First-principles data

crystal	case	functional	remark	initial-state part of ΔEB(Al 2p) w.r.t. the mean EB of interior sites in amorphous Al2O3 with the defect absent [eV]	final-state contribution to the Al 2p core-level shift relative to the mean line inside defect-free amorphous Al2O3 [eV]
Al2O3 on (001)-oriented Si	Al atom (bonded to 4 O at 1.71 to 1.86 Å; 4.5 Å from the defect's centre; 3.2 Å into the amorphous Al2O3 from the interface) at a Si dangling bond (backed by two Si and one O) (charge 0; spin moment 1 μB; 0.6 Å into the Si from the interface) in a stack	PBEsol ΔSCF on HSE06 geometries	atoms' shifts narrowly missed their lab check; one small model of the interface; the frozen core made Al's shifts 12% off in test molecules	-0.62	-0.13